ZrHfO4 (Pc, monoclinic), C–H complex (C_O–H_i), polar orthorhombic phase, Hf and Zr in alternate (001) planes, charge -3, on the O site with 2 Hf at 2.13 to 2.25 Å and 2 Zr at 2.13 to 2.26 Å, atom: Hf with 1 H at 2.03 Å, 1 C at 2.10 Å and 6 O at 2.11 to 2.50 Å, 2.0 Å from the defect / HSE06 ΔSCF on r2SCAN geometries (remark: such values missed their lab check, which had only other elements; the frozen core may make Hf's shifts 10 to 20% too large) / Hf 4f core-level shift relative to the perfect crystal: -1.52 eV
aminated m-HfO2(001) (3.8 bridging NH2/nm², 3.8 bridging OH/nm²), etch step *Hf + *OH + HF(g) + HF(g) → *Hf-F + HF(g) + H2O(g) (HF turning OH into H2O, with a second HF as the proton's relay), in-plane supercell area: 1.06 nm2 / RPBE//r2SCAN+rVV10 (remark: not checked against measurements; no saddle was found; other bonds change too; the surface is metastable, as it has a lower form) / maximum energy climb along the path through desorption, from any state to a later one: 0.66 eV
gas-phase dissociative ionization e⁻ + Si(OMe)3(OEt) → Si(OMe)3⁺ + OEt + 2 e⁻ / PBE0-D3(BJ)//ωB97X-D3(BJ) (remark: not checked against measurements; a structure keeps a stray imaginary mode) / thermodynamic threshold (T = 0 K): 11.17 eV
Ga(OH)2(H2O)–AsH2 + H2O (aqueous Ga–As cleavage assisted by NH3, GaAs cluster model), reactants plus 3 explicit H2O, etchant conc. 1 M, hydrolysis route / ωB97M-V/C-PCM//B3LYP-D4 (remark: this method missed its lab check; the change with temperature is unreliable; the metal has fewer neighbors than in many solids, so may react far more easily than its film; the metal may hold too few waters; ωB97M-V's barriers on metals are below measured ones) / common logarithm of the transition-state theory (TST) rate per bond per second in 1 molar etchant at 80 °C: -3.2
wurtzite AlN co-doped with Ga (16.7% of cation sites) and La (16.7% of cation sites), fully relaxed Al32Ga8La8N48 supercell, one special quasi-random structure / r2SCAN meta-GGA / basal-plane static dielectric constant at fixed strain: 11.87 / εzz (static, z ∥ c) at constant strain: 13.59
bare Co(0001) slab, reaction HfCl4 → HfCl3* + Cl* at a full inhibitor layer of bis(dimethylamino)dimethylsilane (bound by SiMe2(NMe2)2 → SiC6H17N2* + ½ H2; 0.7 per nm²), surface cell area 1.47 nm², p = 10 Pa / transition-state theory on rev-vdW-DF2//r2SCAN+rVV10 (remark: not checked against measurements; the product can fall back, so it assumes a further step that takes 1 s; with estimated vibrations) / lg(r_net / s⁻¹) per site, competing pathways excluded, T = 150 °C: 1.2 / lg(r_net / s⁻¹) per site, competing pathways excluded, T = 250 °C: 1.2 / lg(r_net / s⁻¹) per site, competing pathways excluded, T = 350 °C: 1.2
aqueous deprotonation reaction [CoF(H2O)5]⁺ → [CoF(OH)(H2O)4] + H⁺ / PBE0-D3(BJ)/SMD//B3LYP-D4 with no outer waters and a literature proton hydration energy (remark: the same calculation in ωB97M-V/SMD missed its lab check; the method's mean absolute error on like measurements is 4.1 log units) / pK_a at 25 °C: 13.4
amorphous indium gallium zinc oxide with an atomic ratio of In:Ga:Zn = 3:1:2, O atom (bonded to 1 In, 2 Ga and 1 Zn at 1.89 to 2.14 Å), sample 6, generated by quenching, no defect introduced / LAK on r2SCAN geometries (remark: such values missed their lab check; a learned potential made the glass) / ¹⁷O NMR quadrupolar coupling parameter C_Q: -2.02 MHz
InGaZnO4 in the amorphous phase, In atom (bonded to 5 O; 3.89 Å from the defect) at an O vacancy (charge +2; the missing O was bonded to 2 In and 1 Zn; nearest metals In at 1.9 Å, In at 2.3 Å, Zn at 2.4 Å, Ga at 3.4 Å and Ga at 3.5 Å) / HSE06 on r2SCAN geometries (remark: such values missed their lab check, which had only other elements; a learned potential made the glass; includes a lasting rearrangement of the glass) / C_Q(¹¹⁵In): 129 MHz
clean (0001) surface of β-Si3N4, C atom (bonded to 3 H and N; one of 8 alike) of intact adsorbed Hf(NMe2)4, surface concentration Γ = 0.67 nm⁻² / r2SCAN ΔSCF on r2SCAN+rVV10 geometries (remark: its lab check passed, but had no case like this; the surface is metastable, as it has a lower form; partly dissociated, with a bond stretched by over 18%) / binding energy Eb of the carbon 1s level with respect to the vacuum level of the surface without adsorbates (calibrated to one measured line): 291.22 eV
acid hydrolysis of the Sn–O bond in the SnO2 cluster model Sn(OH)3-OSn(OH)3 by aqueous H3O⁺, 1 further explicit water, etchant at 1 mol/L, hydrolysis / ωB97M-V/SMD//B3LYP-D4 (remark: this method missed its lab check; the metal has fewer neighbors than in many solids, so may react far more easily than its film; the metal may hold too few waters; with so few waters the separated reactants lie too high, so the etchant seems too reactive; ωB97M-V's barriers on metals are below measured ones; forms with a further bridge, which can be much lower, were left out) / Gibbs energy of activation at 25 °C taken as the largest increase from the reactants or any preceding minimum: 34.7 kJ mol⁻¹ / common logarithm of the transition-state theory (TST) rate per bond per second in 1 molar etchant at 25 °C: 6.7
gas-phase ion-pair formation e⁻ + InBr3(NHMe2) → InBr2(NHMe2)⁺ + Br⁻ + e⁻ / B2GP-PLYP-D3(BJ)//ωB97X-D3(BJ) (remark: not checked against measurements) / thermodynamic threshold (T = 0 K): 6.87 eV
amorphous indium-gallium oxide (1:2 In:Ga), O atom (bonded to 1 In and 2 Ga; to 2 In and 2 Ga without the defect; 2.65 Å from the defect) at an O vacancy holding one H (charge -1; as H on metal; the missing O was bonded to 4 Ga; nearest metals Ga at 1.7 Å, Ga at 2.0 Å, Ga at 2.2 Å, Ga at 2.2 Å and Ga at 3.3 Å) / LAK on r2SCAN geometries (remark: such values missed their lab check; a learned potential made the glass; it may ionize in a larger cell; metals trap two of the electrons, and in HSE06 such forms are almost never as stable as charge +1) / ¹⁷O NMR quadrupolar coupling parameter C_Q: 5.17 MHz
SiH2Cl2 on the clean bixbyite In2O3(111) surface, coverage 0.56 per nm², reacted: split into SiH2Cl (on O) and Cl (on In), 1 Si-Cl bond opened / r2SCAN+rVV10 (remark: not checked against measurements; other products may be lower) / ΔE_ads, reactive, from the gas phase (exothermic < 0): -3.11 eV
solid Zr(C14H20OSi2)Br2 (C14H20OSi2 has SMILES C[Si](C)(O[Si](C)(C)[c-]1cccc1)[c-]1cccc1), molecular solid, space group: P21/c, formula units per primitive cell: 4 / r2SCAN-D4//rev-vdW-DF2 (remark: the same calculation in rev-vdW-DF2 missed its lab check on differences between like compounds) / static sublimation energy without vibrational contributions: 122.5 kJ mol⁻¹ / molar enthalpy of sublimation at T = 298 K, taken as the electronic sublimation energy minus 2RT: 117.6 kJ mol⁻¹ / dispersion component (D4) of the static energy of sublimation: 74.5 kJ mol⁻¹
(101)-oriented α-cristobalite SiO2 with 4.9 single surface silanol groups per square nanometer, etch step (*O)3Si(CH3) + HCl(g) → (*O)2SiCl(CH3) + *OH (HCl breaking the Si-O back bond), lateral cell size: 1.63 nm² / r2SCAN+rVV10 / Si-Cl distance at the transition state (a bond that the reaction forms): 2.70 Å / O-H distance at the transition state (a bond that the reaction forms): 0.99 Å / chlorine–hydrogen separation in the transition state for the bond that breaks: 2.10 angstrom / silicon–oxygen separation in the transition state for the bond that breaks: 1.90 angstrom
OH-terminated amorphous Al2O3 (7.2 OH nm⁻²), dicarbonyl(methylcyclopentadienyl)(nitrosyl)molybdenum adsorbed, surface cell area 1.11 nm², p = 10 Pa / transition-state theory on HSE06-D3(BJ)//r2SCAN+rVV10 (remark: not checked against measurements; one patch of a glass that a learned potential made; the slab has a lower form) / log₁₀ of the equilibrium fractional surface coverage of the undissociated molecule at 250 °C, reactions excluded: -3.9
antiparallel bilayer HfSe2 halfway between the AbC AcB and AbC BaC stackings, stacking order: bottom → top, anions: uppercase, doping: symmetric dual gate, carrier temperature: 300 K, geometry: fixed / rev-vdW-DF2 with spin-orbit coupling (remark: not checked against measurements) / electronic free energy relative to AbC AcB stacking with 3×10¹³ holes per cm²: 12.89 meV per unit cell / electronic free energy relative to AbC AcB stacking with 1×10¹³ holes per cm²: 13.14 meV per unit cell / electronic free energy relative to AbC AcB stacking with 0.3×10¹³ holes per cm²: 13.15 meV per unit cell / electronic free energy relative to AbC AcB stacking with no carriers: 13.12 meV per unit cell / electronic free energy relative to AbC AcB stacking with 0.3×10¹³ electrons per cm²: 13.15 meV per unit cell / electronic free energy relative to AbC AcB stacking with 1×10¹³ electrons per cm²: 13.14 meV per unit cell
hydroxylated wurtzite ZnO(0001), with 5.6 bridging OH per nm², inhibitor layer of butanethiol (bound by BuSH + OH* → C4H9S* + H2O), 1.44 nm² cell / HSE06-D3(BJ)//r2SCAN+rVV10 (remark: r2SCAN+rVV10 missed its lab check on layers' densities and losses) / maximum coverage before sites run out or added molecules gain over 1.0 eV less than the first: 5.5 molecules per nm²
t-Hf0.5Zr0.5O2:La (P42/nmc) with 18.8% La on the cation sublattice and 4.69% charge-compensating V_O on the O sublattice, fully relaxed Hf13Zr13La6O61 supercell, one special quasi-random structure / r2SCAN+rVV10 (remark: the tetragonal cell is distorted, and is tetragonal only on average; nearer to cubic than to tetragonal) / effective coordination number of lanthanum: 7.6 / mean bond length at La sites: 2.454 angstrom / effective coordination number of hafnium: 6.6 / mean bond length at Hf sites: 2.132 angstrom / effective coordination number of zirconium: 6.5 / mean bond length at Zr sites: 2.153 angstrom
isolated neutral S–Ag diatomic system, pair energy minus the sum of the isolated-atom energies, lowest state found / scalar-relativistic Hartree-Fock (remark: not checked against measurements) / potential energy of interaction with the atoms 0.6 Å apart: 798.6 eV / potential energy of interaction with the atoms 0.7 Å apart: 488.0 eV / potential energy of interaction with the atoms 0.8 Å apart: 294.1 eV / potential energy of interaction with the atoms 0.9 Å apart: 176.6 eV / potential energy of interaction with the atoms 1 Å apart: 108.7 eV / potential energy of interaction with the atoms 1.1 Å apart: 68.95 eV
β-Ga2O3 (C2/m), Mn on Ga's site, charge +1, spin 3/2, on the Ga site with 6 O at a mean 2.00 Å, about Cs symmetry, nucleus: O with 2 Ga at 1.87 Å and 1 Mn at 1.89 Å, 1.89 Å from the atom with the most spin / PBEsol on HSE06 geometries / Fermi contact hyperfine coupling a_iso of ¹⁷O: 0.45 MHz / ¹⁷O dipolar hyperfine coupling T (A∥ = a_iso + 2T): 2.64 MHz / ¹⁷O NQCC: 6.42 MHz / net unpaired spin inside the atomic Voronoi polyhedron: 0.060 electrons
interstitial O in amorphous In-Ga-Zn oxide (In:Ga:Zn = 1:1:2), at a site where it rests at charge 0 as a peroxide ion, with O bonded to Ga at 1.90 Å, In at 2.47 Å, and O bonded to Ga at 1.89 Å, Zn at 2.03 Å / HSE06 (relaxed in HSE06) (remark: a learned potential made the glass; not checked against measurements, and a related check on crystals missed; one site in one model; a lower form of another sort isn't counted) / (0/1−) defect level below the bottom of the conduction band: -0.02 eV / (0/1−) defect level above the top of the valence band: 2.62 eV
2H-WSe2, B incorporated on the W sublattice (BW) / DD-RSH-CAM (remark: this method missed its lab check) / (0/1−) defect level above the top of the valence band: 0.58 eV / (0/1−) defect level below the bottom of the conduction band: 0.93 eV / (1−/2−) defect level above the top of the valence band: 1.09 eV / (1−/2−) defect level below the bottom of the conduction band: 0.42 eV